Calculated properties

When Fe3Pd2Pt2Ni (space group I4mm) (1 + 1 superlattice) is calculated with rVV10, the near-Fermi-level density of states (DOS, window half-width ≈ 0.4 eV) is 0.905 states/eV per atom, the spin polarization near the Fermi level is -54.29 %, the largest local magnetic moment (spin contribution) is 3.168 μB, the MCA energy (positive for easy-axis anisotropy) is 0.372 meV atom⁻¹, the volumetric magnetocrystalline anisotropy K_mc (positive for easy axis, negative for easy plane) is 4.235 MJ/m³ and the orbital moment m_orb of the most strongly magnetic element is 0.077 μB. When intermetallic Ni2MnFe (space group Pmma) (superlattice with 2/2 periodicity) is calculated with MEAM (force field) (remark: not the ground state), the cell volume per atom is 11.6 A^3/atom. We ran PBEsol on intermetallic MoCo2Al3 (space group P4/mmm) and found that its E_f is -0.40 eV atom⁻¹. We ran HSE06 on ordered PtIn0.5Ga0.5Si (space group P-4m2) (superlattice with 1/1 periodicity) and found that its calculated E_gap is 0.00 eV. When intermetallic Pd3Pb (space group Pm-3m) is calculated with LAK, the near-Fermi-level density of states (DOS, window half-width ≈ 0.4 eV) is 0.444 states/eV per atom. We ran PBEsol on intermetallic Rh3Fe (space group P6_3/mmc) and found that its crystallographic density D_x is 11.58 g cm⁻³, its mean nearest-neighbour distance is 2.617 Å, its unit cell dimension a is 5.325 Å, its length of lattice vector c is 4.258 Å and its average distance between Fe and its 12 nearest neighbours is 2.639 Å. We ran PET-OMat-S (machine-learned potential) on intermetallic LaPtCu2 (space group R3m) and found that its cell volume per atom is 19.7 A^3/atom. When magnesium chromium molybdenum nitride (Mg2CrMoN4) (space group P-6m2) (superlattice with 1/1 periodicity) is calculated with HSE06, the calculated E_gap is 0.00 eV. When LiCuAl2Se2S2 (space group C2) (superlattice with 1/1 periodicity) is calculated with PET-OMat-S (machine-learned potential), the cell volume per atom is 20.9 A^3/atom. We ran HSE06 on intermetallic Ta2WFe (space group P4/mmm) and found that its calculated E_gap is 0.00 eV. We ran r2SCAN+D4 on a sheet of Po2Bi2S (two layers, parallel, Po over Bi) and found that its E_vac − E_CBM is 4.32 eV. When intermetallic NiAuSn4 (space group P4/mmm) is calculated with BEEF-vdW (remark: doubtful: it includes the strain energy of another functional's geometry), the E_f is -0.07 eV atom⁻¹.